According to r²SCAN, Br2KO4Sb3 (space group Amm2) has a splitting of the top two valence bands of 0.28 eV.
According to r²SCAN, C2Hf4InSn (space group P-6m2) has a Hf 5d electron count per atom (filled states) of 3.0, a hafnium 5d band centre (filled states only, Fermi level at zero) of -3.08 eV, an In 5s electron count per atom (filled states) of 1.1, an indium 5s band centre (filled states only, Fermi level at zero) of -5.55 eV, an In 5p electron count per atom (filled states) of 2.2 and an indium 5p band centre (filled states only, Fermi level at zero) of -2.68 eV.
At the r²SCAN level, Y2Pd3ZnSi4 (space group P-4m2) shows a volume of 17.1 Å3/atom.
According to r2SCAN+U, LaAlNpO6 (space group P-31c) has a formation energy of -3.30 eV per atom.
According to r2SCAN+rVV10, BiHgN (space group P-1) has a volume of 30.1 Å3/atom.
According to r2SCAN+rVV10, C26H26Cu2N8O8 (space group P-1) has a volume of 9.8 Å3/atom.
According to r²SCAN, IrSi64 (space group P-43m) has a volume of 19.9 Å3/atom.
According to r2SCAN + SOC, FrI3Rb2 (space group P-3m1) has a spin-orbit-induced spin splitting in the valence band of 0.00 meV, a coefficient α of the SOC-induced valence-band spin splitting of 0.00 eV Å, a conduction-band spin splitting of 0.00 meV and a spin-splitting parameter α of the conduction band of 0.00 eV Å.